Computed values

tetragonal Ti2CoZn2 (space group No. 139)
functional: r2SCAN
shortest Ti–Co bond length: 2.58 Å
shortest Zn–Zn distance: 2.61 Å

TbPuPBr2 (space group P3m1)
functional: r2SCAN+rVV10
shortest Tb–P bond length: 2.77 Å
shortest Pu–P bond length: 2.82 Å
shortest Tb–Br bond length: 2.93 Å
shortest Pu–Br bond length: 2.98 Å

orthorhombic SrCo2Sn8 (space group No. 66)
functional: r2SCAN
shortest Co–Sn bond length: 2.53 Å
shortest Sn–Sn distance: 2.91 Å
shortest Sr–Sn bond length: 3.46 Å

tetragonal Ti5IrPt4 (space group No. 123)
functional: r2SCAN
shortest Ti–Ir bond length: 2.69 Å
shortest Ti–Pt bond length: 2.78 Å

monoclinic Cu3Mg3(AsO4)4 (space group No. 14)
functional: r2SCAN+U
shortest As–O bond length: 1.64 Å
shortest Cu–O bond length: 1.92 Å
shortest Mg–O bond length: 1.94 Å

tetragonal Cs3VBr7 (space group No. 127)
functional: r2SCAN+U+rVV10
shortest V–Br bond length: 2.47 Å
shortest Cs–Br bond length: 3.58 Å

rhombohedral NaAg2YCl6 (space group No. 146)
functional: r2SCAN+rVV10
shortest Y–Cl bond length: 2.63 Å
shortest Ag–Cl bond length: 2.65 Å
shortest Na–Cl bond length: 2.71 Å

orthorhombic MgPt2Ge (space group No. 63)
functional: r2SCAN
shortest Pt–Ge bond length: 2.49 Å
shortest Mg–Pt bond length: 2.80 Å

tetragonal MgZr6In (space group No. 123)
functional: r2SCAN
shortest Mg–Zr bond length: 3.16 Å
shortest Zr–In bond length: 3.16 Å
shortest Zr–Zr distance: 3.16 Å

C12H10Br2 (space group C2/c)
functional: r2SCAN+rVV10
shortest C–H bond length: 1.08 Å
shortest C–C distance: 1.37 Å
shortest C–Br bond length: 1.91 Å

cubic NbWFe4 (space group No. 216)
functional: r2SCAN
shortest Fe–Fe distance: 2.41 Å
shortest Nb–Fe bond length: 2.83 Å
shortest W–Fe bond length: 2.83 Å

tetragonal VFe2Co (space group No. 123)
functional: r2SCAN
shortest Fe–Co bond length: 2.50 Å
shortest V–Fe bond length: 2.50 Å

rhombohedral Sc3CF3 (space group No. 148)
functional: r2SCAN+rVV10
shortest Sc–F bond length: 2.17 Å
shortest Sc–C bond length: 2.25 Å

cubic Rb4SrNp3O12 (space group No. 229)
functional: r2SCAN
shortest Np–O bond length: 1.91 Å
shortest Sr–O bond length: 2.45 Å
shortest Rb–O bond length: 3.08 Å

orthorhombic Ca2GeS3 (space group No. 71)
functional: r2SCAN
shortest Ge–S bond length: 2.78 Å
shortest Ca–S bond length: 2.81 Å

ScMg2Pd (space group Cmcm)
functional: r2SCAN
shortest Mg–Pd bond length: 2.74 Å
shortest Sc–Pd bond length: 2.77 Å

CaCo6As4 (space group P-6m2)
functional: r2SCAN
shortest Co–As bond length: 2.32 Å
shortest Ca–As bond length: 2.85 Å

orthorhombic C7H4Cu2N6 (space group No. 19)
functional: r2SCAN+rVV10
shortest C–H bond length: 1.08 Å
shortest C–N bond length: 1.17 Å
shortest N–N distance: 1.31 Å
shortest C–C distance: 1.38 Å
shortest Cu–C bond length: 1.83 Å
shortest Cu–N bond length: 1.86 Å

hexagonal Sc6MgHf2 (space group No. 187)
functional: r2SCAN
shortest Sc–Sc distance: 3.07 Å
shortest Sc–Hf bond length: 3.11 Å
shortest Mg–Mg distance: 3.25 Å

Ti2CoIr2CuAl2 (space group P-4m2)
functional: r2SCAN
shortest Ti–Co bond length: 2.60 Å
shortest Ti–Ir bond length: 2.60 Å
shortest Co–Al bond length: 2.61 Å
shortest Cu–Al bond length: 2.61 Å
shortest Ir–Al bond length: 2.61 Å

monoclinic EuNpO4 (space group No. 15)
functional: r2SCAN
shortest Np–O bond length: 1.98 Å
shortest Eu–O bond length: 2.38 Å

cubic V6AlSn (space group No. 200)
functional: r2SCAN
shortest V–V distance: 2.40 Å
shortest V–Al bond length: 2.75 Å
shortest V–Sn bond length: 2.78 Å

monoclinic BaPdZrSe3 (space group No. 11)
functional: r2SCAN+rVV10
shortest Pd–Se bond length: 2.50 Å
shortest Zr–Se bond length: 2.61 Å
shortest Ba–Se bond length: 3.23 Å

monoclinic NaSrBiSe3 (space group No. 11)
functional: r2SCAN+rVV10
shortest Bi–Se bond length: 2.79 Å
shortest Na–Se bond length: 2.96 Å
shortest Sr–Se bond length: 3.05 Å